Simulation summary

Calculations on the (211) facet of kesterite Cu2BeSnSe4 with r2SCAN+rVV10 (remark: may be polar) yield a surface energy of 0.65 J/m2.